Within DFT (r2SCAN), an In atom (with a share of the trapped electrons; neighbours O at 2.07, 2.19, 2.37, 2.37 and 2.46 Å; nearest metal Zn at 2.71 Å; 2.0 Å from the defect) at an O vacancy (charge 0; the missing O was bonded to 1 In and 3 Zn; nearest metals Zn at 1.7 Å, Zn at 1.9 Å, In at 2.0 Å, Zn at 2.5 Å and Ga at 3.5 Å) in a-InGaZnO$_4$ (remark: such values missed their lab check, which had only other elements; a learned potential made the glass; it may ionize in a larger cell) is found to have a ¹¹⁵In quadrupolar coupling constant C_Q of -308 MHz and an electric-field-gradient (EFG) asymmetry η of 0.77.